DFT results

1. monoclinic zirconia (space group P2_1/c), S dopant on an O site (S_{O}), charge +1, spin 1/2, on the O site with 3 Zr at a mean 2.09 Å, about C1 symmetry, nucleus: Zr with 6 O at 2.07 to 2.20 Å and 1 S at 2.47 Å, 2.47 Å from the atom with the most spin: HSE06 (remark: this charge is never the stable one; the isotropic part is numerically unsure by about 3 MHz; the isotropic part lacks core polarization) isotropic hyperfine parameter a for zirconium-91 9.55 MHz